Task: estimate the HISS result for InSbS (P21/m).
Answer: calculated band gap 1.64 eV

Task: estimate the OFR2 result for B11 TiAg (P4/nmm) (+2.4% shear strain between [100] and [001]).
Answer: calculated band gap 0.00 eV

Task: estimate the hybrid DFT (HSE06) result for ZnCu6Si (P-6m2).
Answer: density of states within about 0.2 eV of the Fermi level 0.249 states/eV per atom

Q: What does hybrid DFT (HSE06) give for Cd4SSe2Te (P-4m2) (4 GPa)?
A: The change in volume is -6.717 %.

Task: estimate the optPBE-vdW result for Zr6WPt (I4/mmm) (4.5 GPa).
Answer: calculated band gap 0.00 eV

Q: What does DFT (LDA) give for IBrCl2 (P-1) (at 8 GPa)?
A: The volume is 22.7 Å³/atom.

Task: estimate the PET-MAD-S 1.6 (machine-learned potential) result for HfTiAg2 (P4mm).
Answer: bulk modulus 125 GPa

Task: estimate the PBEsol+SOC result for MnGa2S2Se2 (P1).
Answer: calculated band gap 1.05 eV